DFT results

aniline/Ni(111) (clean surface), undissociated, 1.20 molecules/nm²
functional: rev-vdW-DF2
shortest bond from adsorbate C to surface Ni: 2.03 Å

CCHCHCHC adsorbed on Al/Ni-terminated NiAl(110)
functional: rev-vdW-DF2
shortest bond from adsorbate C to surface Ni: 1.86 Å
shortest bond from adsorbate C to surface Al: 2.11 Å
longest C-C bond length within the adsorbate: 1.42 Å
longest C-H bond length within the adsorbate: 1.10 Å

atomic C adsorbed on Ni-terminated δ-Ni2Si(100) (axes b < a < c)
functional: rev-vdW-DF2
shortest bond from adsorbate C to surface Ni: 1.80 Å
shortest bond from adsorbate C to surface Si: 1.98 Å